rVV10 predicts that an arsenic dopant on a tellurium site in MgTe [R-3m, #166] (1-in-14 replacement) has a total spin moment m_s of the cell of 0.926 μ_B and a largest single-site spin moment (m_max) of 0.264 μ_B.